First-principles data

The adsorbed product of the step HfCl3* → HfCl2* + Cl* (earlier: HfCl4 dissociates at its bond to Cl) on pristine (0001) facet of β-phase Si3N4 (adsorption density 0.67 nm⁻²) was studied in r²SCAN on r²SCAN+rVV10 geometries (remark: the surface is metastable, as it has a lower form; the product may have lower forms), where its adsorption-induced vacuum level shift ΔE_vac (relative to the surface without adsorbate) equals 0.73 eV.
The jump of one solute Sn atom into a neighboring Mo vacancy in Mo in Im-3m (2.73 Å jump with fractional vector 0.5, 0.5, 0.5) was studied in RPBE + a wind-force scattering model (remark: the same calculation in r2SCAN missed its lab check; its sign is often wrong in transition metals), where its electron-wind coefficient K = Z*_wind ρ for current along the jump (negative for a push along the electron flow) equals 59 μΩ·cm.
Mo_4 cluster adsorbed on Co(0001) (most stable cluster geometry obtained, surface reaction not included) was studied in RPBE (remark: the same calculation in r2SCAN+rVV10 missed its lab check), where its average adatom–adatom binding energy per atom of the cluster, isolated-adatom reference (positive = attractive) equals 0.91 eV, its E_detach (one atom to an isolated adatom) equals 1.24 eV, its ΔE per atom relative to bulk metal equals 1.33 eV, its energy released per atom on forming the adsorbed cluster from free gas-phase atoms (positive if exothermic) equals 4.32 eV and its E_frag (2 + 2 atoms, fragments adsorbed) equals 1.64 eV.
Within r²SCAN-D4//ωB97X-D3(BJ), the gas-phase EI fragmentation pathway BiH3 + e⁻ → BiH2 + H⁺ + 2e⁻ (remark: not checked against measurements) is found to have a reaction threshold energy from thermochemistry at 0 K of 16.04 eV.
Interstitial Ag (Ag_i) in rock salt magnesia was studied in G₀W₀@r²SCAN + r²SCAN relaxation energies (remark: a lower state may be missing; less sure for a partly filled d or f shell; an unsure finite-size correction; the carriers may be the host's own; a charge may not be stable; the host's gap may be too narrow; not converged with the cell's size; not checked against measurements), where its E(3+/2+) - E_VBM equals 0.67 eV.
A surface Ir atom (bonded to 9 Ir, and to C of the adsorbate; 1.1 Å below the adsorbate-free surface's top heavy atom) beside intact adsorbed (1,3-cyclohexadiene)(methylcyclopentadienyl)iridium on Ir(111)-(2×2) with 0.25 ML of O in fcc sites (adsorption density 0.98 nm⁻²) was studied in RPBE ΔSCF on r²SCAN+rVV10 geometries (remark: its lab check passed, but had no case like this), where its binding energy Eb of the iridium 4f7/2 level with respect to the Fermi energy after calibration to one experimental line equals 60.48 eV and its XPS chemical shift of Ir 4f7/2 from the substrate component equals -0.33 eV.
an extra Ru atom in amorphous LaAlO3 (Fermi level at mid-gap) was studied in PBEsol on r²SCAN geometries (remark: not checked against measurements; a learned potential made the glass), where its preferred charge state equals 1 e.
Within ωB97M-V/SMD//B3LYP-D4, the aqueous cleavage of the Si-Si bond of SiH2(OH)-SiH2PH2 (a cluster model of phosphorus-doped silicon) by OH⁻ (3 additional explicit water molecules, 1 M etchant, associative mechanism) (remark: this method missed its lab check) is found to have a gas-phase electronic term ΔE‡_gas of the Gibbs energy of activation at 25 °C of 19.3 kJ mol⁻¹, an implicit solvation contribution to the free energy barrier at 25 °C of 21.8 kJ mol⁻¹, a ΔZPVE term in ΔG‡ (25 °C) of 2.0 kJ mol⁻¹, a thermal enthalpy component of the free energy barrier at 25 °C of -5.9 kJ mol⁻¹ and a ΔG‡ − ΔH‡ at 25 °C (entropic term, −TΔS‡) of 15.2 kJ mol⁻¹.
Within LAK on r²SCAN geometries, an O atom (bonded to 4 Zn; 3.32 Å from the defect) at interstitial H (charge -1; as a hydroxyl; nearest metals Zn at 2.5 Å, Zn at 2.5 Å, Zn at 2.5 Å, Zn at 2.6 Å and Zn at 3.1 Å) in amorphous In-Ga-Zn oxide (In:Ga:Zn = 1:1:4) (remark: such values missed their lab check; a learned potential made the glass; metals trap two of the electrons, and in HSE06 such forms are almost never as stable as charge +1; the sign means little, as η is near 1) is found to have a ¹⁷O NMR quadrupolar coupling parameter C_Q of -1.45 MHz.
Within PBEsol, wurtzite GaN with 33.3% Zn and 16.7% Ta on the cation sublattice (zero stress, one Ga24Zn16Ta8N48 special quasirandom structure (SQS)) (remark: not checked against measurements) is found to have a lattice constant a of 3.260 Å and a lattice constant c of 5.210 Å.
Within r2SCAN, the Σ75 (7-51)[11-2] symmetric tilt grain boundary in diamond-cubic Si (remark: not checked against measurements) is found to have a separation energy of 2.96 J/m^2.
N on O's site in amorphous In-Zn oxide (In:Zn = 1:2) (at an O site originally bonded to Zn at 1.95 Å, Zn at 2.03 Å, In at 2.12 Å, In at 2.51 Å, Fermi level at the conduction band minimum, against ½N2 and ½O2) was studied in r2SCAN (remark: a learned potential made the glass; not checked against measurements, and a related check on crystals missed; one site in one model), where its energy required to form the defect in charge state -1 equals 4.44 eV.
O-vacancy defect in an a-Ga-Zn-O film composition of Ga:Zn = 1:2 (atomic) (156-atom cell, configuration 4) was studied in DD-PBE0 + transition-state theory with r²SCAN prefactors (remark: a learned potential made the glass; not checked against measurements; the highest saddle's energy is only estimated), where its log10 of the effective defect diffusivity in cm²/s at 100 °C, Fermi level at the conduction band minimum, including trapping at charge 0 equals -41.2, its log10 of the effective defect diffusivity in cm²/s at 200 °C, Fermi level at the conduction band minimum, including trapping at charge 0 equals -32.4, its log10 of the effective defect diffusivity in cm²/s at 300 °C, Fermi level at the conduction band minimum, including trapping at charge 0 equals -26.7 and its log10 of the effective defect diffusivity in cm²/s at 400 °C, Fermi level at the conduction band minimum, including trapping at charge 0 equals -22.7.
Within rev-vdW-DF2, cleavage of hydrogen from surface-bound SiH2I, with SiHI and H both staying adsorbed, on TaSi2(10-12) terminated by silicon (remark: this method missed its lab check) is found to have a reaction barrier measured from the adsorbed reactant of 0.22 eV.
Within RPBE//rev-vdW-DF2, C atom adsorbed on the Al/Sc-terminated (111) surface of Al3Sc (remark: the same calculation in rev-vdW-DF2 missed its lab check; an adsorbed atom has sunk below the surface) is found to have an E_f (vs. CH4(g), H2(g)) of 1.84 eV.
the reaction SiH2SiH2* → 2 SiH2* on Co/Si-terminated CoSi(100) precovered with 12.8 Si per nm² (surface cell area 1.17 nm²) was studied in optB88-vdW//rev-vdW-DF2 (remark: not checked against measurements; the surface itself rearranges), where its energy of reaction with all species adsorbed separately equals 0.20 eV.